DFT results

Q: What does HSE06 give for SnCs2I4Cl2 (C2/m)?
A: The theoretical lowest direct bandgap is 1.60 eV.

Q: What does HSE06 give for GaBiCaB2O7 (Cmm2)?
A: The theoretical lowest direct bandgap is 5.16 eV.

Q: What does HSE06 give for GaZn3N3 (P2/m)?
A: The theoretical lowest direct bandgap is 1.19 eV.

Q: What does r²SCAN give for MoBaS3 (Pnma)?
A: The theoretical lowest direct bandgap is 0.50 eV.

Task: estimate the r²SCAN+rVV10 result for ZrInTbS5 (Cmc21) (remark: 4f levels left out).
Answer: theoretical lowest direct bandgap 1.24 eV

Q: What does HSE06 give for Cu2GeSb2S6 (C2)?
A: The theoretical lowest direct bandgap is 1.04 eV.

Q: What does r²SCAN give for Ca2OSe (Pmmm)?
A: The theoretical lowest direct bandgap is 2.12 eV.

Q: What does HSE06 give for AlWO4 (P-1)?
A: The theoretical lowest direct bandgap is 1.94 eV and the theoretical band gap including spin-orbit coupling is 1.73 eV.

Q: What does r²SCAN+U give for MnY3O6 (C2/c)?
A: The theoretical lowest direct bandgap is 2.78 eV.

Q: What does r²SCANh give for WRhGaO6 (P42nm)?
A: The theoretical lowest direct bandgap is 1.77 eV and the mass density is 7.96 g cm⁻³.

Task: estimate the r²SCAN+rVV10 result for YGeRuO6 (P312).
Answer: theoretical lowest direct bandgap 1.37 eV

Q: What does HSE06 give for Bi2B9SeS8 (P-3m1)?
A: The theoretical lowest direct bandgap is 0.50 eV.

Experiment gives BaO (NaCl type, Fm-3m) a smallest direct gap of 3.98 eV (single crystal, 2 K, direct gap at X point). Experiment gives BaO (rock salt, Fm-3m) a density of 5.992 g/cm³ (298 K, X-ray density).
Q: What does r²SCANh give for BaO (barium oxide) (F-43m)?
A: The theoretical lowest direct bandgap is 4.62 eV, the mass density is 4.91 g cm⁻³ and the energy above the lowest-energy combination of other phases is 99 meV/atom.

Q: What does HSE06 give for Mn2MgLi5N3S (Pc)?
A: The theoretical lowest direct bandgap is 2.35 eV.

Task: estimate the r²SCAN+rVV10 result for Au2MgS2 (P-1).
Answer: theoretical lowest direct bandgap 1.79 eV

Task: estimate the r²SCAN+rVV10 result for Nb2BiO7 (P1).
Answer: theoretical lowest direct bandgap 1.70 eV